Computed values

r²SCAN gives the (10-10) face of alpha-NiS (space group P63/mmc, No. 194) (5.9 Å film) a mean nearest-neighbor separation of 2.301 angstrom, a film thickness t from the outermost nuclear positions of 4.746 angstrom and a closest atom–atom distance of 2.283 angstrom.
r²SCAN predicts that the (1 0 1) face of intermetallic Ti5Rh4Pt (space group P4/mmm, No. 123) (11.4 Å film) has a mean nearest-neighbor separation of 2.587 angstrom, a film thickness t from the outermost nuclear positions of 10.57 angstrom and a closest atom–atom distance of 2.495 angstrom.
HSE predicts that the (1 0 0) face of AgIn2SbTe2 (space group Cmc21, No. 36) (13.7 Å film) has a mean nearest-neighbor separation of 2.774 angstrom, a film thickness t from the outermost nuclear positions of 12.02 angstrom and a closest atom–atom distance of 2.740 angstrom.
HSE predicts that the (0 1 0) face of Al3BNP3 (space group Cm, No. 8) (8.7 Å film) has a mean nearest-neighbor separation of 1.944 angstrom, a film thickness t from the outermost nuclear positions of 8.020 angstrom and a closest atom–atom distance of 1.423 angstrom.
GGA-PBEsol gives the (110) surface of Al (space group I4/mmm) (16.0 Å film) (remark: doubtful: the k-mesh, or the interpolation on it, may be too coarse) a mean nearest-neighbor separation of 2.823 angstrom and a closest atom–atom distance of 2.794 angstrom.
GGA-PBEsol predicts that the (1 0 0) face of lithium iron nitride (LiFeN) (space group Pmn21, No. 31) (4.3 Å film) (remark: doubtful) has a mean nearest-neighbor separation of 1.826 angstrom, a film thickness t from the outermost nuclear positions of 3.173 angstrom and a closest atom–atom distance of 1.762 angstrom.
r²SCAN predicts that the (1 1 0) face of intermetallic Sc2RhPd (space group P4/mmm, No. 123) (11.3 Å film) has a mean nearest-neighbor separation of 2.731 angstrom, a film thickness t from the outermost nuclear positions of 9.230 angstrom and a closest atom–atom distance of 2.603 angstrom.
HSE06+D3 predicts that an atomically thin sheet of hafnium titanium sulfide (Hf3TiS8) (space group R-3m, No. 166) (3 layers) has a mean nearest-neighbor separation of 2.475 angstrom, a z_max − z_min of the atomic positions of 15.24 angstrom and a mean spacing of neighbouring layers of 6.168 angstrom.
HSE predicts that the (110) surface of NaBi3O4Br2 (space group Amm2) (5.9 Å film) has a mean nearest-neighbor separation of 2.295 angstrom, a film thickness t from the outermost nuclear positions of 5.452 angstrom and a closest atom–atom distance of 2.068 angstrom.
r²SCAN predicts that the (11-20) face of intermetallic Sr2PdZn (space group R3m, No. 160) (4.4 Å film) has a mean nearest-neighbor separation of 2.718 angstrom, a film thickness t from the outermost nuclear positions of 3.046 angstrom and a closest atom–atom distance of 2.467 angstrom.
r²SCAN predicts that the (1 1 0) face of intermetallic V8Mo3 (space group C2/m, No. 12) (7.9 Å film) has a mean nearest-neighbor separation of 2.467 angstrom, a film thickness t from the outermost nuclear positions of 7.030 angstrom and a closest atom–atom distance of 2.351 angstrom.
r²SCAN predicts that the (101) surface of Hf4NiSn (space group P4/mcc) (4.2 Å film) has a mean nearest-neighbor separation of 2.646 angstrom, a film thickness t from the outermost nuclear positions of 3.432 angstrom and a closest atom–atom distance of 2.371 angstrom.
r²SCAN gives the (1 1 1) face of calcium rhodium boride (Ca2Rh6B) (space group Fm-3m, No. 225) (4.7 Å film) a mean nearest-neighbor separation of 2.285 angstrom, a film thickness t from the outermost nuclear positions of 3.593 angstrom and a closest atom–atom distance of 2.081 angstrom.
GGA-PBEsol predicts that the (10-10) face of intermetallic ZrPd4Al3 (space group R-3m, No. 166) (5.0 Å film) has a mean nearest-neighbor separation of 2.541 angstrom, a film thickness t from the outermost nuclear positions of 3.610 angstrom and a closest atom–atom distance of 2.493 angstrom.
r²SCAN predicts that the (11-20) face of CrMoCN (space group P3m1, No. 156) (4.2 Å film) has a mean nearest-neighbor separation of 1.958 angstrom, a film thickness t from the outermost nuclear positions of 2.776 angstrom and a closest atom–atom distance of 1.856 angstrom.
HSE gives the (1 1 0) face of Rb2PdF3Cl (space group Amm2, No. 38) (8.9 Å film) a mean nearest-neighbor separation of 2.219 angstrom, a film thickness t from the outermost nuclear positions of 8.538 angstrom and a closest atom–atom distance of 1.960 angstrom.
r²SCAN gives the (0 0 1) face of intermetallic La2Au4Ag3 (space group Fmmm, No. 69) (21.7 Å film) a mean nearest-neighbor separation of 2.896 angstrom, a film thickness t from the outermost nuclear positions of 19.58 angstrom and a closest atom–atom distance of 2.750 angstrom.
r²SCAN predicts that the (11-20) surface of MgLaPdAg (space group R3m) (9.3 Å film) has a mean nearest-neighbor separation of 2.783 angstrom, a film thickness t from the outermost nuclear positions of 7.074 angstrom and a closest atom–atom distance of 2.592 angstrom.
r²SCAN predicts that the (0 0 1) face of α-GaBr2 (space group Pnna, No. 52) (10.0 Å film) has a mean nearest-neighbor separation of 2.449 angstrom, a film thickness t from the outermost nuclear positions of 9.065 angstrom and a closest atom–atom distance of 2.336 angstrom.
GGA-PBEsol predicts that the (11-20) face of intermetallic CoNi5 (space group P-6m2, No. 187) (3.7 Å film) has a mean nearest-neighbor separation of 2.308 angstrom, a film thickness t from the outermost nuclear positions of 2.284 angstrom and a closest atom–atom distance of 2.227 angstrom.
GGA-PBEsol gives a (001)-oriented slab of intermetallic BaMgAg (about 9 Å thick (on the ordered crystal's own axes), with Sr for the outermost Ba) a mean nearest-neighbor separation of 2.954 angstrom, a z_max − z_min of the atomic positions of 7.744 angstrom and a substituent–host NN distance in the slab of 3.262 angstrom.
r²SCAN predicts that the (10-10) face of magnesium aluminum boride (MgAl2B6) (space group P6/mmm, No. 191) (18.2 Å film) has a mean nearest-neighbor separation of 1.937 angstrom, a film thickness t from the outermost nuclear positions of 16.83 angstrom and a closest atom–atom distance of 1.664 angstrom.
r²SCAN gives the (101) surface of PdAgSn4 (space group P4/mmm) (7.6 Å film) a mean nearest-neighbor separation of 2.790 angstrom, a film thickness t from the outermost nuclear positions of 5.742 angstrom and a closest atom–atom distance of 2.725 angstrom.
r²SCAN predicts that the (11-20) face of intermetallic BaRh2Zn (space group R-3m, No. 166) (6.6 Å film) has a mean nearest-neighbor separation of 2.603 angstrom, a film thickness t from the outermost nuclear positions of 4.794 angstrom and a closest atom–atom distance of 2.467 angstrom.